First-principles data

compound; symmetry; system; theory; remark; result
BiAlTe3; P21/m; (010) surface, 16.6 Å film; MS0; -; valence band maximum below the vacuum level 5.3 eV
GaAlS2Se; Cm, #8; neutral Al vacancy (V_{Al}), 30 atoms per supercell, pure elements as reference; TM; doubtful: it includes the strain energy of another functional's geometry; defect formation enthalpy ΔHf 4.9 eV
Mn2CoZn intermetallic; F-43m, #216; -; OFR2; doubtful: it includes the strain energy of another functional's geometry; E_f 0.1 eV atom⁻¹
4Hb-tantalum diselenide; P63/mmc, #194; -; HSE06+D3(BJ); -; density of states N(E) averaged over approximately EF ± 0.4 eV 0.429 states/eV per atom
TaNi4Al5 intermetallic; P4/mmm, #123; -; HSE12s; -; density of states N(E) averaged over approximately EF ± 0.2 eV 0.274 states/eV per atom
potassium chromium hydride (K3CrH6); Fm-3m, #225; (110) slab, film thickness 8.9 Å; DFT (PBEsol); -; electron affinity 2.0 eV
Mg2Cd5STe6; Cm, #8; Br on the Te site (Br_{Te}) (site 5 of 6), substitution level 1/12; MACE-MPA-0 (machine-learned potential); -; substitution energy E_sub -0.2 eV
VMo intermetallic; Pmmn, #59; Ta on the vanadium site (Ta_{V}) (next to 8 Mo and 6 V), 25% Ta-doped; HSE06 hybrid DFT; -; density of states N(E) averaged over approximately EF ± 0.4 eV 0.626 states/eV per atom
cadmium mercury telluride (Cd2HgTe3); Cc, #9; (010) slab, film thickness 6.9 Å; HSE06 hybrid DFT; -; electron affinity 3.7 eV
Ti4IrAu intermetallic; P4/mmm, #123; -; optPBE-vdW; -; density of states N(E) averaged over approximately EF ± 0.4 eV 0.657 states/eV per atom
Cd4O2SeS; I-4, #82; -; MACE-MPA-0 (machine-learned potential); -; "Hill shear modulus 17.31 GPa; VRH-averaged elastic modulus E 47.85 GPa; maximum phonon frequency at Γ (simulation cell) 399.2 cm-1; energy relative to the composition-weighted average of Cd2OS and Cd2OSe in their I-42d forms 1.603 meV/atom; VRH Poisson's ratio 0.382; polycrystalline P-wave velocity 3.993 km/s"
HfSeH2; R3m, #160; neutral H vacancy (V_{H}) (site 2 of 2), simulation box of 32 atoms; DFT-LDA; doubtful; "total spin magnetic moment of the cell 0.079 μ_B; maximum atom-resolved spin moment 0.015 μ_B"
MnFe3Co4Ni8 intermetallic; Pmm2, #25; -; DFT (PBEsol); -; E_f -0.1 eV atom⁻¹
barium silver nitride (Ba4Ag2N); P21/m, #11; (010) slab, film thickness 7.7 Å; optB88-vdW; doubtful: it includes the strain energy of another functional's geometry; surface energy 0.3 J/m2
Ti4Nb3Pt2; P-3m1; (10-10) surface, 7.7 Å film; DFT-LDA; -; density of states N(E) averaged over approximately EF ± 0.2 eV 1.012 states/eV per atom
NbRhNi intermetallic; Amm2, #38; (010) slab, film thickness 7.2 Å; HSE06 hybrid DFT; doubtful: it includes the strain energy of another functional's geometry; surface energy 2.7 J/m2
Hf2Fe7 intermetallic; C2/m, #12; neutral Fe vacancy (V_{Fe}) (site 1 of 3), 36-atom supercell, Hf-rich conditions; r2SCAN meta-GGA; -; defect formation enthalpy ΔHf 2.6 eV
Nowotny–Juza LiMgAs; -; -; r2SCAN meta-GGA; -; "polycrystalline P-wave velocity 5.909 km/s; shear sound speed (polycrystalline) 3.682 km/s; Debye temperature from elastic constants 447.8 K"
SnPSe3; Pc, #7; Ge on the P site (Ge_{P}) (site 1 of 2), substitution level 1/8; DFT (PBEsol); -; substitution energy E_sub 0.3 eV
Hf5ZrS2Se10; P1; -; HSE06+D3; -; average volume per atom 25 Å3/atom
CsKMoOF5; Imm2, #44; -; RS-DDH; -; maximum atom-resolved spin moment 0.921 μ_B
Hf3NbAl2C2; P3m1; -; r2SCAN+SOC; doubtful: it includes the strain energy of another functional's geometry; E_f -0.8 eV atom⁻¹
purple plague (AuAl2); -; Pb on the Au site (Pb_{Au}), substitution level 1/16; rev-vdW-DF2; doubtful; density of states N(E) averaged over approximately EF ± 0.4 eV 0.290 states/eV per atom
Co4Pt5Zn intermetallic; P4/mmm, #123; (110) slab, film thickness 5.7 Å; r2SCAN meta-GGA; -; surface energy 2.1 J/m2
Hf2Fe3Al intermetallic; P63/mmc, #194; -; PBEsol+SOC; -; "density of states N(E) averaged over approximately EF ± 0.4 eV 0.678 states/eV per atom; maximum atom-resolved spin moment 1.410 μ_B; maximum magnitude of the site-projected orbital moment 0.045 μ_B"
TaNb3W3Mo; R3m; neutral Mo-on-Nb antisite (next to 6 Nb and 2 W), 32-atom cell; MS-B86bl; -; density of states N(E) averaged over approximately EF ± 0.4 eV 0.669 states/eV per atom
Ca2ZnNAs; P4/mmm, #123; Sn on the As site (Sn_{As}), substitution level 1/6; HSE06 hybrid DFT; -; substitution energy E_sub 1.8 eV
RaSb2O6; P-31m, #162; Sn on the Sb site (Sn_{Sb}), substitution level 1/12; r2SCAN meta-GGA; -; "total spin magnetic moment of the cell 1 μ_B; maximum atom-resolved spin moment 0.117 μ_B"
Ga3Al2SbN3As3; P31m; (10-10) surface, 10.3 Å film; DFT (PBEsol); -; computed min. direct gap 0.249 eV
barium iron phosphide (BaFeP); P4/nmm, #129; neutral P vacancy (V_{P}), simulation box of 24 atoms; DFT (PBEsol); -; "density of states N(E) averaged over approximately EF ± 0.4 eV 0.865 states/eV per atom; electron spin polarization in an energy window around EF -17.07 %; total spin magnetic moment of the cell 4.939 μ_B; maximum atom-resolved spin moment 1.497 μ_B"
SnGe2STe2; Pm; In substituting for Sn (next to 3 S and 3 Te), 1 in 4; HSE06 hybrid DFT; -; "computed widest band gap in the vicinity of the Fermi level 0.881 eV; computed HOMO-LUMO gap 0.000 eV"
CaMgAuAl intermetallic; C2/m, #12; (100) slab, film thickness 10.3 Å; HSE06 hybrid DFT; -; work function Φ 2.4 eV